Calculated properties

orthorhombic La$_2$PdAu$_3$Ge$_4$ in C222, Cd atom occupying an Au lattice site (CdAu) (4-fold site), 1/9 substitution
functional: PET-OMAD-S (machine-learned potential)
substitution energy: 0.5 eV

Ca2AuGe2 in C2/m, Ti substituting for Ca (11-fold site), 1 in 12
functional: GGA-PBEsol
substitution energy: 1.6 eV

CaCu2As2 in P-3m1, Si substituting for As, 1 in 18
functional: r²SCAN
substitution energy: 1.1 eV

3R-NbSe2 in R3m, S substituting for Se (site 1 of 2), 1 in 32
functional: r²SCAN+SOC
remark: doubtful: it includes the strain energy of another functional's geometry
substitution energy: -0.5 eV

Zr3TiTe8, Cl substituting for Te (next to 1 Ti and 2 Zr) in a sheet, 1 in 24
functional: SevenNet-0 (machine-learned potential)
substitution energy: -1.3 eV

wolframite-type ZnMoO$_4$, Mg atom occupying a Zn lattice site (MgZn), 1/8 substitution
functional: GGA-PBEsol
substitution energy: -3.0 eV

FeIr3 in P4/mmm, Bi substituting for Ir (site 2 of 2), 1 in 24
functional: MACE-MPA-0 (machine-learned potential)
substitution energy: 2.3 eV

hexagonal CaPt$_4$Al$_6$ in P$\bar{6}$m2, Hg atom occupying an Al lattice site (HgAl) (5-fold site), 1/18 substitution
functional: MACE-MPA-0 (machine-learned potential)
substitution energy: 2.0 eV